Computed values

SiMe3(NMe2), 380 °C by B3LYP-D3(BJ) energies with OrbMol vibrations in transition-state theory and a hole-coating simulation => base-10 logarithm of the coverage fraction on the slower surface -6.25
CH3Si[N(CH3)2]3 at T = 260 °C by B3LYP-D3(BJ) energies with OrbMol vibrations in transition-state theory and a hole-coating simulation => base-10 logarithm of the coverage fraction on the slower surface -9.31